formula & case & functional & remark & ⁷¹Ga quadrupolar coupling constant C_Q [MHz] & η (EFG) \\
\hline
low-density a-InGaZnO$_{4}$ (ρ = 4.75 g/cm³) & Ga atom (bonded to 4 O at 1.82 to 1.98 Å), sample 2, generated by quenching, no defect introduced & r2SCAN & such values missed their lab check; a learned potential made the glass & 26.9 & 0.25 \\